First-principles data

1. trigonal Ta3KRb2O9 [P3m1]: HSE06 formation energy -2.67 eV atom⁻¹
2. tetragonal Ga5AgMg4 [P4/mmm]: r2SCAN-L (remark: doubtful: it includes the strain energy of another functional's geometry) formation energy -0.07 eV atom⁻¹
3. AgAlSTe [I212121]: PET-OMat-S (machine-learned potential) formation energy -0.53 eV atom⁻¹
4. orthorhombic ZnSr2PAs [Cmc21]: GAM (remark: doubtful: it includes the strain energy of another functional's geometry) formation energy -0.51 eV atom⁻¹
5. monoclinic Ga6PSb4As [C2]: r²SCAN formation energy -0.29 eV atom⁻¹
6. monoclinic GaHgZnAgS2Se2 [Cm]: SevenNet-0 (machine-learned potential) formation energy -0.43 eV atom⁻¹
7. tetragonal GaAu2CaGe [P4/nmm]: PBEsol formation energy -0.55 eV atom⁻¹
8. monoclinic ordered Sn0.375Ge0.625Se [Cm]: PET-OMat-S (machine-learned potential) (remark: doubtful: it includes the strain energy of another functional's geometry) formation energy -0.30 eV atom⁻¹